Interstitial O (3.3 Å into the electrode from the electrode's outer plane; nearest its centre are O at 0.0 Å, Ta at 2.0 Å and Ta at 2.0 Å) in a stack of TaN(001)/amorphous SiO<sub>2</sub>/TaN(001) with an excess of 4.0 O atoms nm⁻² was studied in PBEsol on r²SCAN geometries (remark: atoms' shifts narrowly missed their lab check; one small model of the interface; includes a wider rearrangement of the stack), where its mean initial-state Ta 4f core-level shift (CLS) in binding energy due to the defect for 2 atoms at 3.5 Å from its centre equals 0.04 eV.